Computed values

Within r2SCAN-D4/SMD//B3LYP-D4, the aqueous cleavage of the Si-O bond of SiF3-OSO2OH (a cluster model of SiO2 in sulfuric acid) by OH⁻ (3 extra explicit H2O, [etchant] = 1 M, associative pathway) (remark: this method missed its lab check; the change with temperature is unreliable) is found to have a per-bond log10 TST rate (rate in s⁻¹) for 1 M etchant at T = 80 °C of 10.0. Si-Si dimer bond cleavage by aqueous OH⁻ at Si(OH)-Si in the H-terminated nine-atom Si(100) cage cluster model of silicon (extra explicit H2O: 3, etchant: 1 mol/L, pathway: direct, no adduct) was studied in LC-ωPBE-D3(BJ)/SMD//B3LYP-D4 (remark: this method missed its lab check; the change with temperature is unreliable; a lower path may exist), where its per-bond log10 TST rate (rate in s⁻¹) for 1 M etchant at T = 80 °C equals 2.3. aqueous-phase scission of the silicon–germanium bond in SiH₂(OH)-Ge(SiH₃)₃ (a molecular model for SiGe) by the OH⁻ ion (extra explicit H2O: 3, etchant: 1 mol/L, pathway: direct, no adduct) was studied in r2SCAN-D4/SMD//B3LYP-D4 (remark: this method missed its lab check; the change with temperature is unreliable; ωB97M-V's barriers for Ge and SiGe are far above those from measured etch rates), where its per-bond log10 TST rate (rate in s⁻¹) for 1 M etchant at T = 80 °C equals 3.9. the aqueous cleavage of the B-O bond of [B(OH)F2-OSiH3]⁻ (a cluster model of borosilicate glass) by water (3 further explicit waters, in pure water, dissociative path) was studied in ωB97M-V/C-PCM//B3LYP-D4 (remark: this method missed its lab check; the change with temperature is unreliable; rough, as its top isn't a saddle), where its common logarithm of the transition-state theory (TST) rate per bond per second in pure water at 80 °C equals -3.9 and its common logarithm of the transition-state theory (TST) rate per bond per second in pure water at 160 °C equals -2.2. Within LC-ωPBE-D3(BJ)/SMD//B3LYP-D4, the aqueous cleavage of the Si-O bond of Si(OH)2(O⁻)-OSiH3 (a cluster model of SiO2 in an alkali) by H3PO4 (3 further explicit waters, etchant at 1 mol/L, associative path) (remark: this method missed its lab check; the change with temperature is unreliable) is found to have a per-bond log10 TST rate (rate in s⁻¹) for 1 M etchant at T = 80 °C of 3.2 and a per-bond log10 TST rate (rate in s⁻¹) for 1 M etchant at T = 160 °C of 4.8. the aqueous cleavage of the Ge-O bond of GeH2(GeH3)-OH (a cluster model of germanium) by HF2⁻ (3 further explicit waters, etchant at 1 mol/L, associative path) was studied in ωB97M-V/C-PCM//B3LYP-D4 (remark: this method missed its lab check; the change with temperature is unreliable; rough, as its top isn't a saddle), where its per-bond log10 TST rate (rate in s⁻¹) for 1 M etchant at T = 80 °C equals 1.9. Ge cluster model GeH(GeH₃)F-GeH₃ undergoing Ge-Ge oxidation by peroxyacetic acid in water (explicit solvation by 3 extra waters, 1 molar etchant, oxidation in more than one elementary step) was studied in ωB97M-V/C-PCM//B3LYP-D4 (remark: this method missed its lab check; the change with temperature is unreliable; ωB97M-V's barriers for Ge and SiGe are far above those from measured etch rates), where its per-bond log10 TST rate (rate in s⁻¹) for 1 M etchant at T = 80 °C equals -9.3. Within r2SCAN-D4/SMD//B3LYP-D4, the aqueous cleavage of the Si-C bond of Si(OH)3-CH2SiH3 (a cluster model of SiC or SiCO) by HF (3 further explicit waters, etchant at 1 mol/L, dissociative path) (remark: this method missed its lab check; the change with temperature is unreliable) is found to have a per-bond log10 TST rate (rate in s⁻¹) for 1 M etchant at T = 80 °C of -8.9.